Calculated properties

Calculations on Co interstitial in a-SiO2 (charge state 0, averaged over the lowest-energy site in each cell) with DFT (r2SCAN) (remark: this method missed its lab check; a learned potential made the glass) yield a nearest-neighbor distance of Co of 1.79 Å. Calculations on positive (interstitial-type) Frank partial with an Co interstitial in Si (#227) (Burgers vector 1/3⟨111⟩, line along ⟨110⟩, fault plane (111), core structure: 5/7 ring, with every atom fourfold, one defect per 15.4 Å of line) with DFT (r2SCAN) yield a d_NN(Co), bulk, q = +1 of 2.41 Å, a Lowdin charge of Co, bulk defect in charge state +1 of 0.77 e and a Hirshfeld-projected atomic moment of cobalt in the bulk for defect charge +1 of 1.61 μB. With DFT (r2SCAN), we obtain for Co interstitial in a-GeSe2 (charge state 0, averaged over the lowest-energy site in each cell) (remark: this method missed its lab check; a learned potential made the glass; the guest binds to a flaw of the glass in some cells) a nearest-neighbor distance of Co of 2.33 Å.